DFT results

We ran HSE06 on a (11-20) slab of rhombohedral CsPrS2 (R-3m, no. 166) (film thickness 4.2 Å) and found that its calculated bandgap energy is 3.84 eV.

When NiSnO3 (R-3) is calculated with HSE06, the calculated bandgap energy is 3.23 eV.

When Cu3BiSe4 (Pmm2) is calculated with HSE06, the calculated bandgap energy is 0.00 eV.

When the (10-10) surface of TaNiSi (P-62m) (10.6 Å film) is calculated with HISS, the calculated bandgap energy is 0.00 eV.